Simulation summary

We ran HSE06 on substitutional Al on the Sn site neighboring substitutional N on the O site in rutile SnO<sub>2</sub> (space group P4<sub>2</sub>/mnm, tetragonal) (charge -1, spin 1/2, about C2v symmetry, nucleus: Sn with 5 O at 2.07 to 2.09 Å and 1 N at 2.11 Å, 2.11 Å from the atom with the most spin, mean of 2 alike) (remark: the isotropic part lacks core polarization) and found that its Fermi contact term of the ¹¹⁹Sn hyperfine interaction is 473 MHz and its axial component b of the tin-119 hyperfine tensor (A∥ = A<sub>iso</sub> + 2b) is 11.5 MHz.
When O on C's site next to Sn on C's site in C (space group Fd-3m) (charge -1, spin 1/2, about C1 symmetry, nucleus: Sn with 1 O at 1.84 Å and 7 C at 1.92 to 2.56 Å, part of the defect, 2.52 Å from the atom with the most spin) is calculated with r2SCAN on HSE06 geometries (remark: the isotropic part lacks core polarization), the Fermi contact term of the ¹¹⁹Sn hyperfine interaction is 217 MHz and the axial component b of the tin-119 hyperfine tensor (A∥ = A<sub>iso</sub> + 2b) is -5.46 MHz.
When a substitutional Sn dopant neighboring a Cr interstitial in diamond cubic Si (charge +1, spin 5/2, about C2v symmetry, nucleus: Sn with 4 Si at 2.52 to 2.61 Å and 1 Cr at 2.84 Å, part of the defect, 2.84 Å from the atom with the most spin) is calculated with PBEsol on HSE06 geometries (remark: the isotropic part lacks core polarization), the Fermi contact term of the ¹¹⁹Sn hyperfine interaction is 19.9 MHz and the axial component b of the tin-119 hyperfine tensor (A∥ = A<sub>iso</sub> + 2b) is -17.1 MHz.
When substitutional Sn on the Hf site neighboring substitutional Sn on the Hf site in m-HfO<sub>2</sub> (charge -1, spin 1/2, about C1 symmetry, nucleus: Sn with 6 O at 2.03 to 2.21 Å, part of the defect, 4.0 Å from the atom with the most spin) is calculated with DD-PBE0 on HSE06 geometries (remark: this charge is never the stable one; the isotropic part lacks core polarization), the Fermi contact term of the ¹¹⁹Sn hyperfine interaction is -673 MHz and the axial component b of the tin-119 hyperfine tensor (A∥ = A<sub>iso</sub> + 2b) is -7.08 MHz.
When substitutional Mg on the Si site neighboring substitutional Sn on the Si site in low quartz (SiO<sub>2</sub>) (charge -1, spin 1/2, about C1 symmetry, nucleus: Sn with 4 O at 1.90 to 1.93 Å, part of the defect, 1.93 Å from the atom with the most spin) is calculated with HSE06 (remark: HSE06, which gave the structure, may spread the hole too far; the isotropic part lacks core polarization), the Fermi contact term of the ¹¹⁹Sn hyperfine interaction is 460 MHz and the axial component b of the tin-119 hyperfine tensor (A∥ = A<sub>iso</sub> + 2b) is -11.3 MHz.